- bare Mo(110), O atom (bonded to C, and to 2 Mo of the surface) of intact adsorbed hexafluoroacetylacetone (enol), coverage 0.89 per nm²: r²SCAN+rVV10 bond length O-C 1.41 Å, shortest bond length O-Mo (to the surface) 2.10 Å, longest bond length O-Mo (to the surface) 2.20 Å, height above the adsorbate-free surface's top heavy atom 1.7 Å
- dried amorphous SiO2, with strained, exposed Si and 1.4 free OH per nm², O atom (bonded to C and Hf, and to Si of the surface) of intact adsorbed Hf(MeCp)2Me(OMe), coverage 0.69 per nm²: r²SCAN+rVV10 (remark: one small patch, and a learned potential made the glass; the surface is metastable, as it has a lower form) bond length O-C 1.45 Å, bond length O-Hf 2.27 Å, bond length O-Si (to the surface) 1.70 Å, height above the adsorbate-free surface's top heavy atom 0.6 Å